Computed values

Sr2RuNbO6 [P4/mmm], -1% uniaxial strain along [001] | SevenNet-0 (machine-learned potential) | energy relative to the unstrained cell 0.789 meV/atom | uniaxial stress, positive in tension -1.906 GPa